Crystal  Space group  System  Theory  Remark  Result
EtSH adsorbed on amorphous SiO2 with 4.1 OH per nm²  -  coverage 0.69 per nm², intact  r²SCAN+rVV10  this method missed its lab check; one small patch, and a learned potential made the glass; the surface is metastable, as it has a lower form  adsorption energy, defined as E(adsorbate/surface) − E(surface) − E(free adsorbate) -0.74 eV
Ta(HBr)NBr₂* decomposition to TaNBr₂* and HBr* over the N-terminated (10-11) facet of epsilon-TaN  -  -  harmonic transition-state theory on rev-vdW-DF2  this method missed its lab check on barriers; no saddle, as the path falls straight to the products  log10 kf(200 °C) in s⁻¹ 12.3; log10 kf(300 °C) in s⁻¹ 12.3; log10 kf(400 °C) in s⁻¹ 12.3; base-10 logarithm of the per-site reverse rate constant in s⁻¹ at 300 °C and unit coverages 6.1
P42/nmc tetragonal ZrO₂, Gd on 6.25% of cation sites, compensating O vacancies on 1.56% of O sites  -  clamped to the polar phase's (111) plane at +2% biaxial strain, in its own lowest orientation, one quasi-random Zr30Gd2O63 cell  HSE06 on r²SCAN+rVV10 geometries  the same calculation in r2SCAN+rVV10 missed its lab check; the tetragonal cell is distorted, and is tetragonal only on average  energy relative to the polar orthorhombic Pca2_1 film -2.5 meV per formula unit
gas-phase dissociative ionization e⁻ + CNMe → NMe + C⁺ + 2 e⁻  -  parent molecule: methyl isocyanide  B2GP-PLYP-D3(BJ)//ωB97X-D3(BJ)  this method's mean absolute error is over its lab check's limit  reaction threshold energy from thermochemistry at 0 K 20.02 eV
amorphous TiO2 with 4.1 OH per nm²  -  reaction MoCl5 → MoCl4* + Cl* at a full inhibitor layer of aniline (bound by aniline + OH* → C6H6N* + H2O; 2.7 per nm²), 1.46 nm² cell  r²SCAN+rVV10  not checked against measurements; one patch of a glass that a learned potential made  transition-state energy referenced to the reactants at infinite separation -1.06 eV; transition-state destabilization by the inhibitor (positive if raised), inhibited minus uninhibited surface at their respective best sites 0.35 eV; reaction energy to the adsorbed products, relative to the separated reactants -1.99 eV
dissociation of adsorbed CH₂C(O)CHCC into adsorbed CCCHCO and CH₂ on the Si-terminated CoSi₂(111) surface  -  -  rev-vdW-DF2  not checked against measurements  reaction energy with each species adsorbed separately 0.81 eV
reaction ZnClI(g) → ZnI(g) + Cl(g)  -  -  r²SCAN-D4//ωB97X-D3(BJ)  not checked against measurements  dissociation energy at 0 K 4.29 eV
2H-moly disulfide  -  B substituting for S (BS), with the pure elements as reservoirs  r²SCAN+rVV10 with HSE06 band edges  not checked against measurements  formation energy with the Fermi level at midgap 3.53 eV; stable charge state q at midgap EF -1 e
Mo substituting for Si at the asymmetric 60° grain boundary (-9 3 4)/(-5 -1 20) in C11b MoSi2  -  lowest arrangement found, 1.66 antisite atoms per nm²  LAK + Landauer transport  the same calculation in r2SCAN missed its lab check on pure metals' clean boundaries; a lower structure may exist; sensitive to the cell, as the crystal has few channels; may not be converged  area-normalized resistance 24.5 fΩ m²; mean electron reflectance with the (-9 3 4) grain as the incident side 71.6 %; mean electron reflectance with the (-5 -1 20) grain as the incident side 75.2 %; Landauer conductance per unit area 0.02995 ×10¹⁵ S/m²
loss of one H atom from adsorbed CH₂C(O)CHC(CH₂)O to the Rh(211) surface, leaving CH₂C(O)CHC(CH)O* and H*  -  -  harmonic transition-state theory on rev-vdW-DF2  this method missed its lab check on barriers  log10 kf(200 °C) in s⁻¹ 8.1; log10 kf(300 °C) in s⁻¹ 9.0; log10 kf(400 °C) in s⁻¹ 9.6; base-10 logarithm of the per-site reverse rate constant in s⁻¹ at 300 °C and unit coverages 7.2
gas-phase DEA reaction CHBr₃ + e⁻ → CBr₃ + H⁻  -  -  PBE0-D3(BJ)//ωB97X-D3(BJ)  not checked against measurements  reaction threshold energy from thermochemistry at 0 K 3.20 eV
diamond-cubic Ge (Fd-3m) with 3.12% of its atoms replaced by P (1.4×10²¹ cm⁻³)  -  periodic array of neutral dopants, at the undoped r2SCAN lattice, no spin-orbit coupling, conduction band edge taken at L  TASK on r²SCAN geometries  not checked against measurements  number of delocalised electrons contributed per dopant 1
InGaZnO₄ (amorphous, low density, 5.53 g/cm³)  -  O atom (neighbours Ga at 1.84 Å (which has 4 O), Ga at 1.87 Å (4 O), In at 2.18 Å (6 O)), defect-free, quenched sample 4, 1 eV broadening, energy scale calibrated to ZnO's measured peak  r²SCAN with half a core hole  not checked against measurements; a learned potential made the glass  X-ray absorption cross-section σ at O K-edge peak 1 of 3 0.80 Mb; σ_peak (O K-edge, 2nd of 3 peaks) 1.29 Mb; σ_peak (O K-edge XAS, peak 3 of 3) 0.50 Mb
one added water molecule (whole or as two hydroxyls) in amorphous In-Zn oxide (In:Zn = 5:1)  -  Fermi level at the conduction band minimum, against water vapour  HSE06  a learned potential made the glass; not checked against measurements, and a related check on crystals missed; without dispersion  standard deviation over sites beside voids of the formation energy (charge 0, as two hydroxyls) 0.29 eV; standard deviation over sites beside voids of the formation energy (charge 0, as a whole molecule) 0.43 eV
beta-Si3N4  P63/m  Sb on N's site, on the N site with 3 Si neighbours at a mean 1.74 Å, net spin 1 μB at charge +3 and 0 μB at charge +2, in a metastable form at charge +2  r2SCAN  it has rearranged away from the named sites; such barriers missed their lab check, and real ones can be far lower  classical barrier for hole capture at charge state +2 (configuration-coordinate diagram) 0.18 eV; ΔEb for h⁺ capture (Marcus), initial charge state +2 0.18 eV
Si(100)-(2×1), with one OH and one H on each dimer, and every OH on the same side of the row  -  C atom (bonded to 3 H and In; one of 3 alike) of intact adsorbed InMe3, coverage 0.85 per nm²  PBEsol ΔSCF on r²SCAN+rVV10 geometries  not checked against measurements  C 1s XPS chemical shift vs. gas-phase In(CH3)3 (C bonded to 3 H and In) -1.88 eV
cubic boron nitride  -  Ge substituting for B (GeB)  HSE06  a further charge may be stable; this method missed its lab check  max. stable charge state q 1 e; lowest thermodynamically stable charge state 0.00 e
first transition state in the aqueous cleavage of the Si-C bond of SiF3-CH3 (a cluster model of a low-k organosilicate) by acid hydrolysis with H3O⁺  -  3 further explicit waters, etchant at 1 mol/L, associative path; at this point: Si-O forms and H transfer  B3LYP-D4/C-PCM  -  Si(central)–C(leaving) bond length 1.846 Å; abs(ν_imag) 75 1/cm; forming Si–O bond distance 1.859 Å; entering group–reaction centre–leaving group angle 108 °
an O vacancy with added N near the interface of amorphous Al2O3 on amorphous InGaZn4O7  -  0.2 Å into the amorphous Al2O3 from interface 1  r2SCAN  one site in one model; a nearby site is lower; a lower state of another sort isn't counted; a lower structure may be missing; not checked against measurements  energy released on binding a free N atom, with the Fermi level at the valence-band maximum of amorphous InGaZn₄O₇ 1.93 eV; binding energy of N relative to a free N atom (positive if bound), Fermi level at midgap of amorphous InGaZn₄O₇ 3.23 eV; binding energy of N relative to a free N atom (positive if bound), Fermi level at the CBM of amorphous InGaZn₄O₇ 5.21 eV
reaction H2* → 2 H* on Ru(0001) precovered with 1.3 cymene per nm²  -  1.59 nm² cell, cymene: p-cymene  harmonic transition-state theory on RPBE//rev-vdW-DF2  -  base-10 logarithm of the per-site reverse rate constant in s⁻¹ at 300 °C and unit coverages 7.1; log10 of the unblocked reaction probability per gas-surface encounter at 300 °C (no blocking by the layer) -0.3
In-Zn-O in the amorphous phase (In:Zn at. ratio 1:3)  -  O atom (bonded to 4 Zn; 3.99 Å from the defect) at an O vacancy holding two H (charge 0; as two H on metals; the missing O was bonded to 1 In and 3 Zn; nearest metals Zn at 2.1 Å, Zn at 2.1 Å, Zn at 2.3 Å, In at 2.3 Å and Zn at 3.2 Å)  LAK on r²SCAN geometries  such values missed their lab check; a learned potential made the glass  ¹⁷O C_Q 3.60 MHz
gaseous ZrCl(NH2)  -  name: amidochlorozirconium  ωB97M-V//ωB97X-D3(BJ)  -  Zr 5s contribution to the orbital occupied by the extra electron at the optimized anion geometry 65 %; Zr 4d contribution to the orbital occupied by the extra electron at the optimized anion geometry 26 %; excess-electron MO fraction outside the free atoms' occupied AO shells (optimized anion) 8 %; RMS radius of the excess-electron orbital in the relaxed anion 2.5 Å
a-Ga₂O₃ + 1 H2O (incorporated molecularly or as 2 OH)  -  at a site beside a void where it rests at charge 0 as two hydroxyls, with O bonded to Ga at 1.90 Å, Ga at 1.97 Å, and O bonded to Ga at 1.91 Å, Ga at 2.02 Å  HSE06  a learned potential made the glass; not checked against measurements, and a related check on crystals missed; one site in one model  energy of two hydroxyls relative to the intact molecule -0.38 eV
gas-phase reaction CoI(CO)4 → CoI(CO)3 + CO  -  -  a collision-limit estimate on CCSD(T)//PBE0-D3(BJ)  not checked against measurements; a ground state's spin is unsure; a large T1 diagnostic  upper-limit estimate of log10(k∞ / s⁻¹) at T = 200 °C 10.8; upper-limit estimate of log10(k∞ / s⁻¹) at T = 300 °C 12.2